Computed values

The C–Zn complex (C_Si–Zn_Si) in diamond cubic Si (space group Fd-3m) (charge -1, spin 1/2, about Cs symmetry, nucleus: Si with 4 Si at 2.36 to 2.38 Å, 2.37 Å from the atom with the most spin, mean of 2 alike) was studied in HSE06 hybrid DFT (remark: the isotropic part lacks core polarization), where its principal ²⁹Si hyperfine value (smallest in size) equals -13.5 MHz, its principal ²⁹Si hyperfine value (middle in size) equals -14.9 MHz and its principal ²⁹Si hyperfine value (largest in size) equals -32.1 MHz.